First-principles data

We ran hybrid DFT (HSE06) on Sn substituting for Ti (site 2 of 3) in SrPb2Ti3O9 (Pm) (1 in 6) and found that its calculated widest gap near the Fermi level is 3.503 eV and its calculated gap between filled and empty levels is 3.503 eV.
We ran hybrid DFT (HSE06) on the (100) surface of K2CaBr4 (C2/m) (6.1 Å film) and found that its electron affinity is 1.50 eV.
When the (100) surface of Li2TlMnBr6 (P-1) (20.8 Å film) is calculated with HSEsol, the net moment is 0.40 μB per atom.
We ran HISS+SOC on Mg substituting for Ba in rhombohedral BaTiO3 (R3m) (1 in 9) and found that its calculated widest gap near the Fermi level is 4.771 eV and its calculated gap between filled and empty levels is 4.771 eV. As measured, undoped BaTiO3 (tetragonal, P4mm) has a band gap of 3.2 eV.
We ran r2SCAN+rVV10 on CoAs<sub>2</sub>O<sub>6</sub> (P-31m) (remark: not the ground state) and found that its net moment is 0.33 μB per atom.
We ran DD-PBE0 on Pd substituting for Cu in MgCu2SiS4 (Pmn21) (1 in 8) and found that its calculated widest gap near the Fermi level is 1.517 eV, its calculated gap between filled and empty levels is 1.409 eV, its net spin moment of the cell is 1 μB and its largest spin moment on one atom is 0.524 μB. Measurements on undoped MgCu2SiS4 (orthorhombic, Pmn21) find a band gap of 3.2 eV.
When Sn-site Ca in scrutinyite-type SnO<sub>2</sub> (1 in every 8 substituted) is calculated with DFT (r2SCAN), the net spin moment of the cell is 2 μB and the largest spin moment on one atom is 0.554 μB.
When a neutral Cl vacancy defect in sodium indium chloride (Na<sub>3</sub>InCl<sub>6</sub>) (R-3) (30 atoms per supercell) is calculated with DFT (PBEsol), the net spin moment of the cell is 1 μB and the largest spin moment on one atom is 0.338 μB.